Computed values

Cu/Cu(100), single adatom at a close-packed step with alternating Cu and Si edge atoms was studied in transition-state theory on RPBE with r²SCAN+rVV10's prefactor (remark: the same calculation in r2SCAN+rVV10 missed its lab check on barriers; the added element's arrangement is assumed), where its hop-over (roll-over) step-descent rate per path at 25 °C equals 110000 s⁻¹, its hop-over (roll-over) step-descent rate per path at 100 °C equals 3.6e+06 s⁻¹, its hop-over (roll-over) step-descent rate per path at 250 °C equals 1.9e+08 s⁻¹ and its hop-over (roll-over) step-descent rate per path at 400 °C equals 1.8e+09 s⁻¹.